the study of adsorption in HSE06+D4 (starting from r2SCAN's structures) predicts that the Ge2LaPdRh(103) surface (#119) has a ΔE_ads(CO) at the HSE06-D4 level of -1.344 eV.
r2SCAN+rVV10 predicts that CuHg2InTe4 (#31) has a theoretical band gap of 0.00 eV.
r²SCAN predicts that the CoGe4Y2(001) surface (#38) (no spin) has a surface energy of 1.23 J/m^2.
r²SCAN gives double perovskite ErMoO6Sr2 a V/N of 13.7 Å3/atom.
r²SCAN predicts that the O5Sc2Zn2(01-12) surface (#160) has a surface energy of 1.18 J/m^2.
r2SCAN+U gives La9Ni5O19 (Fmm2) an average sound velocity vm of 3.38 km/s, a longitudinal sound velocity along the fastest direction of 6.06 km/s, a minimum sound velocity over all directions of 2.70 km/s, an acoustic impedance Z (polycrystal) of 37.2 MRayl and a Cahill's glass limit of the phonon thermal conductivity at 300 K of 0.98 W m⁻¹ K⁻¹.
r²SCAN predicts that the GeKNO(010) surface (#29) has an ionisation energy of 3.15 eV.
HSE06 gives CaCeH6Re (#216) a theoretical minimum direct band gap of 2.90 eV.
r2SCAN+rVV10 predicts that the Ba2InTe5Y(010) surface (#36) has a surface energy of 0.43 J/m^2.
GGA-PBEsol predicts that AsSc4Te3 (#65) has a density ρ of 5.67 g/cm3, a formation energy ΔEcp relative to the most competing phases of 48 meV/atom and a density of states at the Fermi energy of 0.53 per eV per atom.
r²SCAN gives LiO6TaTe (#146) a shear modulus of 109 GPa and a modulus of elasticity in tension of 253 GPa.
HSE06 gives CaTe4Y2 (#10) a theoretical band gap of 1.29 eV.
r2SCAN+rVV10 gives the PdYZn(112) surface (#62) an E_vac − EF of 3.76 eV.
r²SCAN predicts that As32Be16Ge7RuSn8 (#81) has a shear modulus of 51 GPa and a modulus of elasticity in tension of 123 GPa.
r²SCAN predicts that Al32O (#215) (no spin) has a ΔEf of -0.11 eV per atom.
r2SCANh gives Mg16OS15 (#217) a net magnetization of 0.00 μ_B/atom.
r²SCAN predicts that B2LuO6Sc (#148) has a ΔEf of -3.30 eV per atom.
r²SCAN predicts that CaCu2Zn9 (#141) has a mean E_vac for a set of vacancies of 1.19 eV.
r²SCAN predicts that Ca7O32Sn16W (#1) has a maximum on-site magnetic moment of 1.12 μB, a μ0M of 0.00 T and a FM stabilisation energy against the most favourable competing order of -2 meV per magnetic atom.
r2SCAN+rVV10 gives Li2PdSb (#225) a ΔEf of -0.52 eV per atom.
r²SCAN gives Cu3LiSi (#63) a density ρ of 6.50 g/cm3, a formation energy ΔEcp relative to the most competing phases of 32 meV/atom, a cohesive energy per atom of 3.74 eV per atom and a density of states at the Fermi energy of 0.23 per eV per atom.
r2SCAN+U gives CuGdO2 (#166) a theoretical minimum direct band gap of 3.33 eV.
r2SCAN+rVV10 gives BiCaMg (#139) a shear modulus of 29 GPa and a modulus of elasticity in tension of 71 GPa.
r²SCAN gives Mg2NiSc (#139) a shear modulus of 27 GPa and a modulus of elasticity in tension of 70 GPa.
r2SCAN, against HSE06's band edges predicts that a silicon interstitial (Si_i) in Al5La3O12 (#230) has an EC − ED of 0.81 eV.
r2SCAN+rVV10 gives HfS3Sn (#62) a shear modulus of 21 GPa and a modulus of elasticity in tension of 53 GPa.
r2SCAN+rVV10 predicts that the (121) surface of TiNi2Cu (Pmmn) (no spin) has an E_vac − EF of 4.58 eV.
r2SCAN with independent particles and G0W0's gap gives cassiterite (stannic oxide) (gap: G0W0, wavelength: 589, thickness: 500) a spread in the absorption edge across light polarizations of 0.65 eV, an α(589 nm) of 0.00 per μm, a theoretical maximum solar cell efficiency for a film 500 nm thick of 0.0 %, an ion-clamped dielectric constant within the independent-particle approximation (IPA) of 3.63 and an Abbe number Vd of 38.0. Experiment gives it an electronic permittivity of 3.9 (rutile).
r²SCAN gives O6Si2Zr (#15) (remark: with most of the surface rearranged) an average surface energy γ_avg of the Wulff particle of 1.33 J/m^2, a surface area fraction of the dominant form on the equilibrium crystal shape of 33 %, a degree of flatness of the equilibrium particle shape of 1.19, a degree of elongation of the equilibrium particle shape of 1.044 and a 5 nm particle formation energy of -3.060 eV per atom.
r²SCAN predicts that Al2GaSb3 (#9) has a shear modulus of 33 GPa and a modulus of elasticity in tension of 83 GPa.
r2SCAN+rVV10 gives Ag2CdGeS4 (I-4) a density ρ of 4.84 g/cm3, a formation energy ΔEcp relative to the most competing phases of -7 meV/atom and a cohesive energy per atom of 3.43 eV per atom. Experimentally, Ag2CdGeS4 (orthorhombic) has a density of 4.827 g/cm³ (calculated from X-ray cell).
r²SCAN gives the Al2Ba3N4(001) surface (#52) an ionisation energy of 1.48 eV.